Simulation summary

[DFT-HSE06] AgCuF3 [#12]: calculated least direct gap = 3.22 eV